Simulation summary

crystal & symmetry & case & method & density of states within about 0.4 eV of the Fermi level [states/eV per atom] \\
\hline
tetragonal ordered Rh$_2$ZnSn$_{0.5}$Si$_{0.5}$ & P4/mmm, tetragonal & neutral vacancy on the Rh sublattice, 32-atom cell & r2SCAN+SOC & 0.316 \\
HfNbN2 & P-6m2 & neutral N vacancy (next to 3 Hf and 3 Nb), 48-atom cell & r²SCAN & 0.300 \\